formula & symmetry & case & functional & remark & highest Γ-point phonon frequency [1/cm] \\
\hline
Cd$_2$Al$_2$Se$_3$Te$_2$ & P$\bar{3}$m1, No. 164 & using the Mg$_2$Al$_2$Se$_3$Te$_2$ cell parameters & vdW-DF3-opt2 & without LO-TO splitting & 455 \\